First-principles data

| Formula | Symmetry | Case | Method | Result |
|---|---|---|---|---|
| α-PbF2 | Pnma | +2.4% biaxial strain in the (001) plane | PBEsol | maximum distance from F to its first-shell neighbors 2.632 Å; strain perpendicular to the (001) plane -2.005 % |
| Li2Cu intermetallic | No. 160 | - | PW91 | mean carrier speed at the Fermi energy 8.304 10⁵ m/s |
| W2Mo5 intermetallic | No. 12 | ε_[001] = -0.5%, uniaxial | SevenNet-l3i5 (machine-learned potential) | atomic volume 16.0 Å3/atom |
| Zn5S2Te3 | No. 160 | ε_[1-100] = -0.75%, uniaxial | PBEsol | unit-cell parameter a 4.078 Å; c 50.25 Å; mass density 5.300 g cm⁻³; mean distance to the closest neighbouring atom 2.438 Å; shortest Zn nearest-neighbour distance 2.311 Å; maximum distance from Zn to its first-shell neighbors 2.625 Å |